DFT results

gas-phase ion-pair formation e⁻ + ZnEtPh → ZnPh⁻ + C2H5⁺ + e⁻ by r²SCAN-D4//ωB97X-D3(BJ) (remark: not checked against measurements) => reaction threshold energy from thermochemistry at 0 K 9.85 eV
3C-silicon carbide [F4̄3m, no. 216], substitutional chlorine on the carbon site (Cl_C), q = +1, without phonon-carrier scattering by r²SCAN + T-matrix and Boltzmann transport (remark: this method missed its lab check on dopants that give free carriers; the defect's scattering is probably a little low; may not be converged in the phonon mesh) => defect density threshold for 10% suppression of κph at T = 300 K 3.3e+18 per cm³, defect density threshold for 50% suppression of κph at T = 300 K 7.9e+19 per cm³
clean (110) surface of tungsten, reaction Mo(CO)6 → Mo(CO)5* + CO* at a full inhibitor layer of ethanethiol (bound by EtSH → C2H5S* + ½ H2; 6.1 per nm²), less one molecule per cell,, A = 1.48 nm², P = 10 Pa by transition-state theory on optB88-vdW//r²SCAN+rVV10 (remark: not checked against measurements; from a constrained structure, not a true saddle; other bonds change too; the inhibitors move aside, over an unknown barrier; the top may be a constrained point on the way into the layer; with estimated vibrations) => log10 of the backward rate constant (s⁻¹) at 250 °C 0.5
gas-phase reaction AuCl(C2H4) → AuCl + C2H4 by a collision-limit estimate on ωB97M-V//PBE0-D3(BJ) (remark: not checked against measurements) => log10 k∞ (s⁻¹), upper bound, 200 °C -3.0, log10 k∞ (s⁻¹), upper bound, 300 °C 0.6, log10 k∞ (s⁻¹), upper bound, 400 °C 3.1
InGaZnO₄ in a low-density amorphous state at 4.75 g/cm³, O atom (neighbours Ga at 1.84 Å (which has 4 O), Zn at 2.02 Å (4 O), In at 2.09 Å (6 O)), melt-quench model no. 3, without defects by LAK ΔSCF on r²SCAN geometries (remark: not checked against measurements; a learned potential made the glass) => EB(O 1s) − ⟨EB(O 1s, defect-free film)⟩ -0.20 eV
chlorinated m-HfO₂(1̄11), Cl areal density 9.2 × 10¹⁴ cm⁻², ligand transfer Cl* + Hacac → acac* + HCl, which hands acac to a top Hf atom (originally bonded to 4 O and 3 Cl), 1.31 nm^2 surface supercell by rev-vdW-DF2//r²SCAN+rVV10 (remark: r2SCAN+rVV10 missed its lab check on barriers; a higher saddle may lie on the way; a lower path may exist; includes the strain of a crowded layer) => activation energy from the adsorbed state 1.26 eV, ETS relative to the separated reactants 0.79 eV, overall barrier height with desorption, max(Ej − Ei) for state j after state i 1.26 eV
lone lithium atom on a free-standing one-layer h-BN membrane with a 21.8° pentagon/heptagon tilt grain boundary of the B-B bonded type by RPBE on r²SCAN+rVV10 geometries (remark: not checked against measurements) => permeation barrier through the sheet from the upper side, relative to the adsorption site where the atom lands 2.64 eV, penetration barrier from below, relative to the landing site 2.33 eV
gas-phase dissociative ionization e⁻ + Si(vinyl)F → Si(vinyl) + F⁺ + 2 e⁻ by PBE0-D3(BJ)//ωB97X-D3(BJ) (remark: not checked against measurements) => reaction threshold energy from thermochemistry at 0 K 23.48 eV
an O vacancy with added F near the interface of amorphous HfO2 on amorphous In3GaZn2O8, 6.4 Å into the amorphous In3GaZn2O8 from interface 1 by HISS (remark: one site in one model; not checked against measurements) => F binding energy at fixed charge state q = +1 (free-atom reference, positive = bound) 6.12 eV
the reaction cyclo[C(CHCH2)CCHCHCH]* + O* → cyclo[C(CHCH2)CCCHCH]* + OH* on Ru(10-15) by harmonic transition-state theory on r²SCAN+rVV10//rev-vdW-DF2 (remark: the same calculation in rev-vdW-DF2 missed its lab check on barriers; the barrier may be too low, as DFT didn't follow the whole path) => base-10 logarithm of the per-site forward rate constant in s⁻¹ at 200 °C and unit coverages -4.5, base-10 logarithm of the per-site forward rate constant in s⁻¹ at 300 °C and unit coverages -1.5, base-10 logarithm of the per-site forward rate constant in s⁻¹ at 400 °C and unit coverages 0.7, log₁₀(k_−1/s⁻¹), reverse step, per site with θ = 1 for each reacting adsorbate, T = 300 °C 2.3
dissociation of an isolated ReOF₂ molecule into ReF₂ and O⁻ upon capture of a free electron by r²SCAN-D4//ωB97X-D3(BJ) (remark: not checked against measurements) => reaction threshold energy from thermochemistry at 0 K 5.59 eV
rutile SnO2 [P42/mnm], Al on Sn's site, charge -1 by DFT (PBEsol) => nearest-neighbor Al–O distance (4 O atoms) 1.96 Å, Al–O bond-stretching force constant (4 nearest O neighbours) 2.0 eV/Å², distance from Al to each of its 5th through 6th closest O neighbors 1.98 Å, k_stretch(Al–O) for the 5th–6th nearest O 1.3 eV/Å²
reaction Ta((CH3)3CN)(N(CH3)2)(NH2)* → Ta((CH3)3CN)(NH2)* + N(CH3)2* on N-terminated ε-TaN(10-11) by harmonic transition-state theory on rev-vdW-DF2 (remark: this method missed its lab check on barriers) => log10 kf(200 °C) in s⁻¹ 3.0, log10 kf(300 °C) in s⁻¹ 4.6, log10 kf(400 °C) in s⁻¹ 5.8, log₁₀(k_−1/s⁻¹), reverse step, per site with θ = 1 for each reacting adsorbate, T = 300 °C 3.7
amorphous Al₂O₃ film with Mo(110) top and bottom electrodes and 6.2 × 10¹⁴ cm⁻² of extra oxygen, O atom (bonded to 2 Al at 1.86 to 1.91 Å and 2 Mo at 2.10 to 2.37 Å; 1.7 Å into the amorphous Al2O3 from the electrode's outer plane) in a stack by r²SCAN ΔSCF (remark: atoms' shifts narrowly missed their lab check; one small model of the interface; the stack has a lower, rebuilt form; the shift's zero is unsure by a few tenths of an eV) => O 1s core-electron binding energy shift (ΔCEBE), zeroed at the mean for amorphous Al₂O₃ lying 3 to 5.5 Å from the metal -1.21 eV
bcc molybdenum, Vac_Mo-mediated Ni_Mo diffusion, path: the lowest for long-range travel by r2SCAN meta-GGA (remark: the same calculation in PBEsol missed its lab check) => lowest principal component of the activation elastic dipole tensor, transition state minus the orientation average of the ground state (positive if the crystal expands) -4.4 eV, intermediate principal value of the saddle-point elastic dipole tensor relative to the orientation-averaged ground state (positive = expansive) 0.3 eV, maximum eigenvalue of the elastic dipole difference P_saddle − ⟨Pgs⟩, with ⟨ ⟩ the average over orientations (positive = expansive) 1.8 eV
gas-phase dissociation 1,3-C4H6 → C2H3 + C2H3, parent molecule: 1,3-butadiene by r²SCAN-D4//ωB97X-D3(BJ) (remark: not checked against measurements) => bond dissociation energy D_0 4.62 eV
polar orthorhombic (Pca21) ZrO2 with Mn on 3.12% of the cation sites and compensating vacancies on 1.56% of the O sites, stress-free, one quasi-random Zr31MnO63 cell by r²SCAN+rVV10 (remark: not checked against measurements) => cell parameter a 5.265 Å, b-axis lattice parameter 5.058 Å, cell length c 5.095 Å
H-covered Ge(001)-2×1, with its top layer of Si, band of the Si-H stretch of SiH bonded to two Ge (one mode per cell) at the reacting site after the step H* + H* → H2(g) (with both atoms from the first of two neighbouring top atoms that aren't dimerised (SiH-H and SiH-H); each site atom also has an outer H), supercell cross-section 2.6 nm² by r²SCAN+rVV10 (remark: not checked against measurements; this method's intensities are noisy on Si and Ge, and weak ones by twofold or more; the product may have lower forms) => per-cell infrared absorption intensity for light polarized normal to the surface 20 km/mol
clean Si(001)-2×1, strained by −1.5% in its plane, reaction Sn (second layer) + Si (top layer) → Sn (top layer) + Si (second layer) (direct exchange between the top two layers; the two bonded atoms swap places directly, with no adatom or vacancy to help), 2.29 nm² cell by transition-state theory on RPBE//r²SCAN+rVV10 (remark: not checked against measurements; a bare dimer is flat rather than buckled in some state; a spin crossing wasn't calculated; a structure isn't fully relaxed; its electronic state is in doubt) => log10 of the rate constant in s⁻¹ at 400 °C 8.3, log10 of the rate constant in s⁻¹ at 600 °C 9.5, log10 of the rate constant in s⁻¹ at 800 °C 10.2, log10 of the rate constant in s⁻¹ at 1000 °C 10.7
layered hexagonal (held flat) Al0.67Sc0.33N with Gd on 4.17% of the cation sites, stress-free, one quasi-random Al30Sc16Gd2N48 cell by r²SCAN+rVV10 => ECN of N 4.4, mean bond length at N sites 2.026 Å
bare, unpassivated NiSi(010) (space group No. 62, Pnma setting, b shortest), surface Ni atom (bonded to 5 Si, and to Si of the adsorbate; level with the adsorbate-free surface's top heavy atom) beside reacted Si2H6 (split into H4Si2 (on Ni) and 2 × H (on Si)), areal coverage of 0.89 per square nanometer by r²SCAN+rVV10 (remark: the thin slab distorts; the surface is metastable, as it has a lower form; other products may be lower) => shortest Ni–Si bond 2.31 Å, longest Ni–Si bond length 2.56 Å, bond length between surface Ni and adsorbate Si 2.34 Å
cubic STO, substitutional hydrogen on the oxygen site (H_O) by r²SCAN with HSE06 band edges (remark: a further charge may be stable; this method missed its lab check) => highest stable charge q 1 e, lowest thermodynamically stable charge state 0.00 e
heavily Te-doped Si₃Ge (P-4m2) with 2.08% substitution on the Si sublattice (7.5×10²⁰ cm⁻³), ordered alloy, periodic array of neutral dopants, site beside 2 Si and 2 Ge, at the undoped r2SCAN lattice, site symmetry mm2, no spin-orbit coupling by HSE06 on r²SCAN geometries (remark: this method missed its lab check; another form is close in energy, and other methods may prefer it; the sampled k-points may miss some valleys) => optical mass of the pristine host at the same free-electron density with compensating jellium 0.434 mₑ, unscreened Drude plasma energy with the dopants replaced by jellium at the same free-electron density 2.19 eV
alpha-quartz SiO2 [P3221], C on Si's site next to Ga on Si's site, charge 0, spin 1/2, about C1 symmetry, nucleus: Si with 4 O at 1.61 to 1.62 Å, 3.52 Å from the atom with the most spin by HSE06 hybrid DFT (remark: the isotropic part lacks core polarization) => ²⁹Si principal hyperfine coupling constant (smallest in magnitude) 0.87 MHz, ²⁹Si principal hyperfine coupling constant (intermediate in magnitude) 2.09 MHz, ²⁹Si A-tensor eigenvalue of greatest magnitude 2.20 MHz